Simulation summary

Formula & Symmetry & System & Method & Optical gap (first bright exciton, based on the HSE06 fundamental gap) [eV] \\
\hline
CrO$_3$ & No. 40 & gap: HSE06 & the Bethe-Salpeter equation (on r2SCAN's bands, from HSE06's gap) & 1.83 \\
BiNa$_2$KO$_4$ & No. 13 & gap: HSE06 & the Bethe-Salpeter equation (on r2SCAN's bands, from HSE06's gap) & 2.36 \\
RbKLi2O2 & P4/nmm & gap: HSE06 & the Bethe-Salpeter equation (on r2SCAN's bands, from HSE06's gap) & 3.15 \\
AlNaO$_2$ & No. 8 & gap: HSE06 & the Bethe-Salpeter equation (on r2SCAN's bands, from HSE06's gap) & 4.55 \\
LiInS2 & Pna21 & gap: HSE06 & the Bethe-Salpeter equation (on r2SCAN's bands, from HSE06's gap) & 3.15 \\
Mg$_{22}$Li$_2$N$_7$F$_{25}$ & No. 123 & gap: HSE06 & the Bethe-Salpeter equation (on r2SCAN's bands, from HSE06's gap) & 4.23 \\
Mo$_8$WRb$_8$Sb$_6$TeO$_{48}$ & No. 5 & gap: HSE06 & the Bethe-Salpeter equation (on r2SCAN's bands, from HSE06's gap) & 1.14 \\